- monoclinic Br4ORbV (space group C2, #5): DFT-PBEsol cell parameter a 12.27 Å, lattice parameter c 7.280 Å, density ρ 3.946 g/cm³, avg. NN distance r_NN 2.328 Å, lattice parameter β (conventional cell) 108.7 degrees, mean Br NN distance 2.425 Å
- tetragonal AsCd2I (space group I-42d, #122): DFT-HSE06 cell parameter a 6.513 Å, lattice parameter c 12.99 Å, density ρ 5.145 g/cm³, avg. NN distance r_NN 2.707 Å, distance from iodine to the closest atom in its first coordination shell 3.122 Å, longest I bond length in the first coordination shell 3.122 Å
- tetragonal Ge2NbSc2Ta (space group P-4m2, #115): DFT-r2SCAN cell parameter a 3.918 Å, lattice parameter c 7.403 Å, density ρ 7.440 g/cm³, avg. NN distance r_NN 2.795 Å
- trigonal In3Sb2 (space group P-3m1, #164): DFT-r2SCAN cell parameter a 4.930 Å, lattice parameter c 7.392 Å, density ρ 6.275 g/cm³, avg. NN distance r_NN 3.055 Å
- orthorhombic CaO2 (calcium peroxide) (space group Cmcm, #63): DFT-HSE06 cell parameter a 4.605 Å, cell parameter along the b axis 8.132 Å, lattice parameter c 4.584 Å, density ρ 2.789 g/cm³, avg. NN distance r_NN 1.781 Å, distance from calcium to the closest atom in its first coordination shell 2.376 Å [observed: CaO2 (I4/mmm): density = 3.23 g/cm³]
- trigonal AsGa4N2P (space group P3m1, #156): DFT-r2SCAN cell parameter a 3.554 Å, lattice parameter c 11.76 Å, density ρ 5.330 g/cm³, avg. NN distance r_NN 2.104 Å
- tetragonal Al2SrTe4 (space group I422, #97), -2.25% biaxial strain in the (001) plane: DFT-r2SCAN cell parameter a 8.212 Å, lattice parameter c 6.780 Å, density ρ 4.736 g/cm³, avg. NN distance r_NN 2.751 Å, distance from strontium to the closest atom in its first coordination shell 3.478 Å, longest Sr bond length in the first coordination shell 3.478 Å
- tetragonal Cd4SSeTe2 (space group P-42m, #111): DFT-r2SCAN cell parameter a 6.294 Å, lattice parameter c 6.254 Å, density ρ 5.468 g/cm³, avg. NN distance r_NN 2.657 Å, mean nearest-neighbour (NN) distance of cadmium for a coordination number of 4 2.723 Å
- trigonal AsGa3P2 (space group P3m1, #156): DFT-PBEsol cell parameter a 3.896 Å, lattice parameter c 9.544 Å, density ρ 4.580 g/cm³, avg. NN distance r_NN 2.367 Å, distance from arsenic to the closest atom in its first coordination shell 2.411 Å, longest As bond length in the first coordination shell 2.445 Å
- orthorhombic Au2CaSrZn (space group Imm2, #44), +2% uniaxial strain along [001]: DFT-r2SCAN cell parameter a 4.232 Å, cell parameter along the b axis 6.332 Å, lattice parameter c 9.237 Å, density ρ 7.877 g/cm³, avg. NN distance r_NN 2.882 Å, distance from strontium to the closest atom in its first coordination shell 3.202 Å
- VPd5 (space group Cmmm): DFT-r2SCAN cell parameter a 3.880 Å, cell parameter along the b axis 11.64 Å, lattice parameter c 3.893 Å, density ρ 11.01 g/cm³, avg. NN distance r_NN 2.708 Å
- MgSe (space group R3m), +1% uniaxial strain along [1-100]: DFT-r2SCAN cell parameter a 4.243 Å, lattice parameter c 30.67 Å, density ρ 3.251 g/cm³, avg. NN distance r_NN 2.576 Å, distance from selenium to the closest atom in its first coordination shell 2.575 Å, longest Se bond length in the first coordination shell 2.584 Å [observed: unstrained MgSe (rock salt, Fm-3m): density = 4.2 g/cm³]